Simulation summary

isolated Co adatom on Cu(100) with 25% Al in the top layer | transition-state theory on PBEsol with r2SCAN+rVV10's prefactor (remark: not checked against measurements; the added element's arrangement is assumed; the prefactor is assumed, and may be tenfold off) | rate per path of exchange with a surface atom (25 °C) 0.16 s⁻¹ | rate per path of exchange with a surface atom (100 °C) 79 s⁻¹ | rate per path of exchange with a surface atom (250 °C) 92000 s⁻¹ | rate per path of exchange with a surface atom (400 °C) 4.6e+06 s⁻¹